Simulation summary

r2SCAN ΔSCF predicts that the oxygen-boron pair (O_i–B_Si) in beta-Si3N4 (charge -1, atom: N with 1 O at 1.52 Å, 1 B at 1.65 Å and 2 Si at 1.79 to 1.87 Å, 1.5 Å from the defect) (remark: such values missed their lab check) has a N 1s XPS chemical shift vs. the equivalent site in the defect-free crystal of 1.43 eV, a N 1s core-level binding energy shift relative to the average over N sites in the perfect crystal of 1.53 eV, an initial-state N 1s binding-energy shift with respect to the corresponding site in the pristine crystal of 1.61 eV and a final-state term of the N 1s CLS (referenced to the equivalent site in the defect-free bulk) of -0.18 eV.
RPBE ΔSCF on r2SCAN+rVV10 geometries predicts that an N atom (bonded to 3 H, and to Ir of the surface) of intact adsorbed NH3 on clean Ir(111) surface (surface concentration Γ = 0.98 nm⁻²) (remark: not checked against measurements) has a XPS chemical shift of N 1s vs. N bonded to 3 H in NH3(g) (adsorbate-free surface work function added) of -0.05 eV.
HSE06 ΔSCF on r2SCAN geometries predicts that As on N's site next to As on N's site in wurtzite GaN [P63mc] (charge 0, atom: N with 4 Ga at 1.91 to 1.95 Å, 3.4 Å from the defect) (remark: such values missed their lab check) has a N 1s BE shift vs. pristine crystal of -0.12 eV.
RPBE ΔSCF on r2SCAN+rVV10 geometries predicts that an N atom (bonded to H, N and C) of intact adsorbed benzotriazole on Mo(110)-(2×1) with 0.5 ML of O in threefold hollow sites (surface concentration Γ = 0.89 nm⁻²) (remark: not checked against measurements) has a core-level N 1s binding-energy shift (relative to N bonded to H, C and N in gaseous benzotriazole, after adding the adsorbate-free surface's work function) of -1.41 eV.
r2SCAN ΔSCF on r2SCAN+rVV10 geometries gives an N atom (bonded to H, C and N) of intact adsorbed 1,2,4-triazole on amorphous HfO2 with a surface OH density of 6.7 nm⁻² (surface concentration Γ = 0.84 nm⁻²) (remark: not checked against measurements; one small patch, and a learned potential made the glass) a core-level N 1s binding-energy shift (relative to N bonded to H, C and N in gaseous triazole) of -1.22 eV, an initial-state part of the N 1s shift (relative to N bonded to H, C and N in gaseous triazole) of 0.28 eV and a final-state (screening) part of the N 1s shift (relative to N bonded to H, C and N in gaseous triazole) of -1.50 eV.
HSE06 ΔSCF on r2SCAN+rVV10 geometries gives an N atom (in a molecule with no bond to the surface; bonded to 2 C; accepting an H bond from O) of intact adsorbed imidazole on amorphous SiO2 with a surface OH density of 4.1 nm⁻² (surface concentration Γ = 0.69 nm⁻²) (remark: not checked against measurements; one small patch, and a learned potential made the glass; the surface is metastable, as it has a lower form) a core-level N 1s binding-energy shift (relative to N bonded to 2 C in gaseous imidazole) of 0.27 eV.
HSE06 ΔSCF on r2SCAN geometries predicts that an interstitial nitrogen atom (N_i) in 4H-SiC (4H polytype, charge -1, atom: N with 1 C at 1.43 Å and 2 Si at 1.63 to 1.91 Å, part of the defect) (remark: such values missed their lab check) has a N 1s core-level binding energy shift relative to substitutional N on the C site in charge state +1 of -3.18 eV.
r2SCAN ΔSCF on r2SCAN+rVV10 geometries gives an N atom (in C8H24N4Ta; bonded to 2 C and Ta; N-C 1.45 to 1.46 Å, N-Ta 2.00 Å; one of 2 alike) of the adsorbed product of the step Ta(NMe2)5 → Ta(NMe2)4* + NMe2* on bare a-InGaZnO4 surface (surface concentration Γ = 0.86 nm⁻²) (remark: not checked against measurements; one small patch, and a learned potential made the glass; the product may have lower forms) a core-level N 1s binding-energy shift (relative to N bonded to 2 C and Ta in gaseous Ta(NMe2)5, the mean over its unlike such atoms) of 1.09 eV, an initial-state part of the N 1s shift (relative to N bonded to 2 C and Ta in gaseous Ta(NMe2)5, the mean over its unlike such atoms) of 1.99 eV and a final-state (screening) part of the N 1s shift (relative to N bonded to 2 C and Ta in gaseous Ta(NMe2)5, the mean over its unlike such atoms) of -0.90 eV.